Within rSCAN, Pb2Sn2Se2TeS (space group Cm) (remark: doubtful: it includes the strain energy of another functional's geometry) is found to have an energy of mixing ΔE_mix (reference states: PbSnSeTe and PbSnSeS, both in space group C2/m) of 3.414 meV per atom.